Calculated properties

| Formula | Space group | System | Theory | Electron work function [eV] |
|---|---|---|---|---|
| Sn2Si7C | #160 | (11-20) slab, 7.7 Å thick layer | rev-vdW-DF2 | 4.68 |